First-principles data

At the r2SCAN ΔSCF on HSE06 geometries level, an O atom (bonded to 1 H at 0.96 Å, 1 In at 2.23 Å and 2 Hf at 2.42 to 2.43 Å; bonded to the added H; 0.6 Å into the amorphous InGaZnO4 from the interface) at interstitial H (charge +1; 1.0 Å into the amorphous InGaZnO4 from the interface) in a stack of a-HfO2/a-InGaZnO4 stack (remark: atoms' shifts narrowly missed their lab check; one small model of the interface) shows an oxygen 1s binding energy minus its average over the interior of the amorphous InGaZnO4 lacking the defect of 0.97 eV.
According to HSE06, oxygen vacancy with incorporated fluorine near the interface between amorphous La2O3 and the amorphous SiO2 beneath it (3.1 Å from interface 1 on the amorphous La2O3 side) (remark: one site in one model) has a net spin moment, q = 0 of 1 Bohr magnetons, a shortest bond length of the F atom, to La, charge state 0 of 2.343 angstrom, an IAO partial charge on F (charge state 0) of -0.49 e and a peak single-atom spin from Hirshfeld population analysis, on La, in the 0 charge state of 0.20 Bohr magnetons.
At the RPBE on r2SCAN geometries level, the recoil ejection of SiO from the surface of β-Si3N4(10-10), initially bare, with 2 N replaced by 3 O at 3.0 per nm² (outward normal kick, whole SiO moiety with shared ligands, anchored by 2 Si-N, 1 Si-O and 1 O-Si bonds, Si 0.88 Å below the highest atom, 1.32 nm² cell, 0 K) (remark: not checked against measurements) shows an E_removal (neutral SiO to infinite separation, unrelaxed) of 11.93 eV.
At the LDA on r2SCAN+rVV10 geometries level, an unsupported 6-cation-layer Hf0.5Zr0.5O2 (111) slab cleaved from the monoclinic P21/c phase (Hf and Zr in alternate planes, bare, doped with 1 Ge for Hf per 49 Å² cell, dopants in the second cation layer) (remark: not checked against measurements) shows a Ge solution energy with rutile GeO2 as reactant and monoclinic HfO2 as product of 0.709 eV per Ge and a change in vacuum-level offset upon doping (face nearer the dopants minus far face) of 0.12 eV.
At the rev-vdW-DF2//r2SCAN+rVV10 level, the reaction Mg-O-H* + TiCl4 → Mg-O-TiCl3* + HCl (next cycle's ligand exchange; following O-H* + MgCp2 → O-Mg(C5H5)* + CpH and then O-Mg(C5H5)* + H2O → O-Mg(OH)* + CpH; the grafted Mg is bonded to two O and one OH of the surface) on α-cristobalite SiO2(101) with 4.9 single silanols per nm² (1.63 nm² cell) (remark: not checked against measurements; the reference surface relaxed to a lower form; the starting fragment isn't quite the equation's) shows an energy of reaction ΔEr (reactants and products both separated) of -0.36 eV, an E_rxn at the preferred site among those considered (non-interacting reactants to non-interacting products) of -0.45 eV, a reaction energy ΔEr before product desorption, referenced to the separated reactants of -0.74 eV and an energy cost of releasing the product molecule from the surface into the gas phase of 0.38 eV.
At the HISS + one-dimensional multiphonon theory with HSE06 coupling level, C on Al's site next to a vacancy of O in alpha-Al2O3 (R-3c) (net spin 0 μB at charge +1 and 1 μB at charge 0, in a metastable form at charge +1) (remark: it has rearranged away from the named sites; one charge is never the lowest (negative U); other routes probably dominate; depends on where the coupling is taken; such values missed their lab check badly, and real capture can be far faster) shows an electron capture cross section by direct multiphonon emission at room temperature for the defect in charge state +1 of 5.3e-23 cm².
At the G0W0@ωB97X-D3(BJ)//ωB97X-D3(BJ) level, gaseous GaMe(OH) (name: hydroxo(methyl)gallium) (remark: not checked against measurements) shows an IE of occupied level 7, numbered from the top with degenerate levels merged of 14.3 eV, an IE of occupied level 8, numbered from the top with degenerate levels merged of 16.4 eV, an IE of occupied level 9, numbered from the top with degenerate levels merged of 22.3 eV, an IE of occupied level 10, numbered from the top with degenerate levels merged of 26.1 eV and an IE of occupied level 11, numbered from the top with degenerate levels merged of 30.0 eV.
At the r2SCAN+rVV10 level, zinc blende Al0.67Sc0.33N co-doped with 4.17% Mg and 4.17% Si on the cation sites (zero stress, one Al28Sc16Si2Mg2N48 special quasirandom structure (SQS)) shows a CN_eff(Si) of 4.0, a mean bond length of silicon atoms of 1.786 angstrom, a CN_eff(N) of 3.8 and a mean bond length of nitrogen atoms of 1.944 angstrom.
According to r2SCAN+rVV10//rev-vdW-DF2, Ru(CH2C(CH)CH2)(CO)3/RuAl(110) (Al/Ru-terminated) (remark: the same calculation in rev-vdW-DF2 missed its lab check; a ligand is bound by another atom than usual; the slab's lower magnetic state isn't used) has an E_f (vs. Ru(s), CH4(g), H2O(g), H2(g)) of 6.94 eV.
According to ωB97M-V/C-PCM//B3LYP-D4, HF-mediated Si–Ge bond scission in the SiGe model cluster Si(OH)3-Ge(GeH3)3 in water (3 added explicit waters, c(etchant) = 1 mol/L, along the associative path) (remark: this method missed its lab check; the change with temperature is unreliable; ωB97M-V's barriers for Ge and SiGe are far above those from measured etch rates) has a log10 of the Eyring rate constant per bond (s⁻¹) at 80 °C and 1 M etchant of 1.6.
According to PBEsol on rescaled r2SCAN geometries, decohesion between adjacent (100) planes in cubic MgAl2O4 (Fd-3m, no. 227) (spinel structure, cut between atomic planes 0.90 Å apart, O outermost on one side and Mg on the other) (remark: not checked against measurements; may depend on the slab's thickness) has an ideal work of separation W_sep to create two unrelaxed surfaces of 5.38 J m⁻².
According to r2SCAN molecular dynamics, one impact of a neutral 25 eV Ar atom on chlorinated monoclinic HfO2(-111) (2.3 terminal Cl nm⁻², 6.9 bridging Cl nm⁻²) (normally incident, offset 0.1 Å from the centre of the widest interatomic gap at the top, straight-line path 0.14 Å from the O 0.6 Å below the top and 1.89 Å from the Hf 0.1 Å below the top, Ts = 0 K, depth positive into the host from its highest atom, negative above) (remark: the total energy wasn't well conserved; one trajectory, not a mean) has a lattice kinetic energy of the slab at time 305.7 fs of 6.72 eV and a lattice kinetic energy of the slab at time 515.7 fs of 6.42 eV.
At the HSE06 level, the vacancy–S complex (v(Ga)–S(N)) in wurtzite GaN (charge 0, spin 1, about C1 symmetry, nucleus: Ga with 4 N at 1.93 to 1.95 Å, 1.93 Å from the atom with the most spin) (remark: the isotropic part lacks core polarization) shows a smallest-magnitude principal value of the ⁶⁹Ga hyperfine tensor of -51.4 MHz, a gallium-69 hyperfine parameter along the principal axis of second-strongest coupling of -52.6 MHz and a ⁶⁹Ga A-tensor eigenvalue of largest magnitude of -53.3 MHz.
According to rev-vdW-DF2, MoF5 adsorbed on Mo(110) precovered with 10.7 F per nm² (1.12 nm² cell) (remark: the layer rearranges into a higher form than its reference, and a lower one may exist; an adsorbed state may be short-lived; it may split as it lands; the layer has a lower arrangement that the search missed) has a shortest Mo_ads–Mo_surf distance of 2.63 angstrom, a nearest-neighbour F_ads–Mo_surf distance of 2.12 angstrom and a longest intra-adsorbate Mo-F bond length of 2.03 angstrom.
According to r2SCAN, La on Zr's site next to interstitial H in HfZrO4 (Pc) (polar orthorhombic phase, Hf and Zr in alternate (001) planes, charge -2, C1 symmetry, atom: the defect's H, with 1 Hf, 1 Zr, 5 O and 1 La as neighbours) has a highest local vibrational mode (LVM) frequency with only this atom allowed to move of 1414 cm^-1, an Einstein-oscillator wavenumber ν̃_E for one atom vibrating along its second-stiffest axis in an otherwise rigid lattice of 1157 cm^-1 and an Einstein-oscillator wavenumber ν̃_E for one atom vibrating along its axis of smallest force constant in an otherwise rigid lattice of 1095 cm^-1.
According to r2SCAN, an O atom (bonded to 2 In and 2 Zn; 3.10 Å from the defect) at an O vacancy with one H 2.3 Å away (charge +1; as H on metal; the missing O was bonded to 1 In, 1 Ga and 1 Zn; the metals nearest to the vacant site are In at 2.1 Å, Zn at 2.4 Å, Ga at 3.3 Å, In at 3.5 Å and Zn at 3.7 Å) in InGaZnO4 (amorphous, low density, 5.24 g/cm³) (remark: such values missed their lab check; a learned potential made the glass; includes a lasting rearrangement of the glass) has a ¹⁷O quadrupole coupling constant (C_Q) of -2.33 MHz and an asymmetry parameter η of the electric field gradient tensor of 0.56.
According to HSE06 (partly with r2SCAN force constants) + T-matrix and Boltzmann transport, C substituting for O (C(O)) in wurtzite ZnO (P63mc, no. 186) (charge state +3, 1 unpaired electron, off-site C resembling a vacancy-interstitial pair, free-carrier scattering neglected, directionally averaged) (remark: the same calculation in r2SCAN missed its lab check on dopants that give free carriers; the defect's scattering is probably a little low; leaves out scattering by the defect's spin or reorientation; rough, as an atom is too loosely held to be harmonic) has a lattice thermal conductivity at room temperature for a defect concentration of 1 × 10¹⁷ cm⁻³ of 53.7 W/(m·K), a phonon thermal conductivity at room temperature and a defect density of 1 × 10¹⁸ cm⁻³ of 50.4 W/(m·K), a phonon thermal conductivity at room temperature and a defect density of 1 × 10¹⁹ cm⁻³ of 35.6 W/(m·K), a phononic thermal conductivity at room temperature with 1 × 10²⁰ defects per cubic centimeter of 13.9 W/(m·K) and a phonon heat conductivity for 1 × 10²¹ defects per cubic centimeter at room temperature of 3.27 W/(m·K).
At the r2SCAN ΔSCF on r2SCAN+rVV10 geometries level, a surface Ti atom (bonded to H and 5 N; 0.1 Å above the adsorbate-free surface's top heavy atom) beside the adsorbed product of the step BH3 → BH2* + H* on pristine TiN(100) (0.86 nm⁻² coverage) (remark: its lab check passed, but had no case like this; its calibration, in a metal, may not carry over; the product may have lower forms) shows a Ti 2p3/2 core-level binding energy (CLBE, Fermi-level reference, aligned to one measured peak) of 454.96 eV.
According to DD-PBE0 on HSE06 geometries, Cr substituting for Ti (Cr(Ti)) in anatase (TiO2) (charge -1, spin 3/2, about D2d symmetry, nucleus: O with 2 Ti at 1.87 to 1.95 Å and 1 Cr at 1.97 Å, 1.97 Å from the atom with the most spin, mean of 4 alike) has an isotropic ¹⁷O hyperfine constant A_iso of 1.71 MHz, a ¹⁷O anisotropic HFCC A_aniso (A∥ = A_iso + 2A_aniso) of 0.91 MHz, an electric quadrupole interaction constant eQV_zz/h of O-17 of -1.69 MHz and a ∫(ρ↑ − ρ↓) dV over the atom's Voronoi cell of 0.021 electrons.
At the transition-state theory with Eckart tunneling on CCSD(T)//ωB97X-D3(BJ) level, the gas-phase protolysis W(NH2)2F4 + NH3 → W(NH2)3F3 + HF (remark: the same calculation in ωB97M-V missed its lab check on rates; its basis overbinds saddles with such heavy atoms, so the barrier is probably too low) shows a log10 of the high-pressure-limit rate constant (cm³ molecule⁻¹ s⁻¹) at 100 °C of -24.2, a log10 of the high-pressure-limit rate constant (cm³ molecule⁻¹ s⁻¹) at 200 °C of -22.1, a log10 of the high-pressure-limit rate constant (cm³ molecule⁻¹ s⁻¹) at 300 °C of -20.7 and a log10 of the high-pressure-limit rate constant (cm³ molecule⁻¹ s⁻¹) at 400 °C of -19.8.
According to DD-PBE0 on HSE06 geometries, Mn substituting for Si (Mn(Si)) in β-SiC (3C polytype, charge +1, spin 1, about Td symmetry, nucleus: Mn with 4 C at 1.92 Å, part of the defect and with the most spin) (remark: not checked against measurements; may be spin-contaminated) has a manganese-55 quadrupolar coupling constant of 0.00 MHz.
According to HSE06+D3(BJ), H at an interstitial site near the interface of h-BN on monolayer WSe2 (3.3 Å into the h-BN from interface 2, bonded to 1 N at charge +1, bonded to 2 B at charge -1) (remark: one site in one model) has a net spin moment, q = 0 of 1 Bohr magnetons, a shortest bond length of the H atom, to B, charge state 0 of 1.376 angstrom, an IAO partial charge on H (charge state 0) of 0.12 e and a peak single-atom spin from Hirshfeld population analysis, on H, in the 0 charge state of 0.29 Bohr magnetons.
According to B3LYP-D4/C-PCM with no outer waters, [WOCl2(OH)3]²⁻ dissolved in water (S = 1/2 state in an octahedral environment) has a bond length r(O-H) at the H bearing the most positive charge of 0.970 angstrom, a vibrational ZPE of 114.0 kJ/mol and a CN_W of 6.
At the LAK on r2SCAN geometries level, an O atom (bonded to 1 In and 2 Ga; 3.82 Å from the defect) at an O vacancy holding one H (charge -1; as H on metal; the missing O was bonded to 1 In, 1 Ga and 1 Zn; nearest metals Zn at 1.7 Å, Ga at 1.9 Å, In at 2.6 Å, Ga at 3.0 Å and Ga at 3.4 Å) in amorphous In-Ga-Zn oxide (In:Ga:Zn = 1:2:1) (remark: such values missed their lab check; a learned potential made the glass; it may ionize in a larger cell; metals trap two of the electrons, and in HSE06 such forms are almost never as stable as charge +1) shows a ¹⁷O quadrupole coupling constant (C_Q) of 5.40 MHz.
According to optB86b-vdW on r2SCAN geometries, interstitial Pt in Ta2AlC (P63/mmc) (remark: not checked against measurements) has an E_sol(Pt) vs. bulk Pt of -0.11 eV.
At the LAK on r2SCAN geometries level, a Zn atom (bonded to 4 O and 1 H; to 5 O without the defect; 2.16 Å from the defect) at an O vacancy holding one H (charge +1; as H on metal; the missing O was bonded to 1 In and 3 Zn; nearest metals In at 1.8 Å, Zn at 2.1 Å, Zn at 2.2 Å, Zn at 2.2 Å and In at 3.3 Å) in amorphous indium zinc oxide with an atomic In:Zn ratio of 1:3 (remark: such values missed their lab check; a learned potential made the glass) shows a ⁶⁷Zn C_Q of -18.5 MHz.
According to HSE06, a vacancy of Ge next to a vacancy of O in alpha-quartz GeO2 (P3121) (charge +1, spin 1/2, about C1 symmetry, nucleus: Ge with 4 O at 1.74 to 1.75 Å, 4.42 Å from the atom with the most spin) (remark: the isotropic part lacks core polarization) has an a_iso(⁷³Ge) of 0.88 MHz and a b(⁷³Ge) (hyperfine tensor with A∥ = a + 2b) of -0.02 MHz.
At the ωB97X-D3(BJ) level, the vapor-phase ligand redistribution MoF6 + Al(N(CH3)2)3 → Mo(N(CH3)2)F5 + Al(N(CH3)2)2F shows a ΔrS(298 K, 1 bar) of 47.5 J/(mol K).
According to PBEsol + harmonic transition-state theory on rescaled r2SCAN geometries and vibrations, O migration by the interstitial mechanism in TaN (P-62m) (on the way O takes a site of N and pushes that atom out, in the slowest direction, along [001]) (remark: not checked against measurements; a lower path may have been missed) has a log₁₀ D (D in m²/s) at 100 °C of -69.5, a log₁₀ D (D in m²/s) at 400 °C of -40.9, a log₁₀ D (D in m²/s) at 800 °C of -27.6, an effective activation energy of diffusivity, −kB d(ln D)/d(1/T), at 400 °C of 4.77 eV and a log₁₀[D₀/(m² s⁻¹)] at 400 °C of -5.2.
According to r2SCAN, O vacancy in the vicinity of the a-HfO2/a-La2O3 interface (within a-La2O3, 2.3 Å beyond interface 1, first shell of 4 La) (remark: one site in one model; shallow levels aren't counted; includes a wider rearrangement of the stack; a lower structure may be missing) has a preferred charge state for a Fermi level at the valence band top of amorphous La2O3 of 2 e and a q at EF = E_CBM of amorphous La2O3 of -1 e.
At the r2SCAN level, an O atom (bonded to 2 Ga and 1 Zn at 1.84 to 1.97 Å) (the higher in coupling of 2 such) in amorphous gallium zinc oxide with an atomic Ga:Zn ratio of 1:1 (defect-free quenched configuration #5) (remark: such values missed their lab check; a learned potential made the glass) shows a ¹⁷O quadrupole coupling constant (C_Q) of 4.89 MHz and an asymmetry parameter η of the electric field gradient tensor of 0.14.
According to LAK with a full core hole on r2SCAN geometries, an O atom (of a hydroxyl; neighbours Ga at 2.02 Å (which has 6 O), Zn at 2.08 Å (4 O); H at 0.987 Å; 0.99 Å from the defect) at interstitial H (charge +1; as a hydroxyl; nearest metals Zn at 2.3 Å, Ga at 2.5 Å, Ga at 2.6 Å, In at 2.6 Å and In at 2.9 Å) in amorphous In-Ga-Zn oxide (In:Ga:Zn = 2:1:3) (1 eV broadening, energy scale calibrated to ZnO's measured peak) (remark: not checked against measurements; a learned potential made the glass) has an O K-edge XAS peak cross-section (1st of 2 peaks) of 1.51 Mb and an O K-edge XANES peak height (absolute cross section, 2nd of 2 peaks) of 0.87 Mb.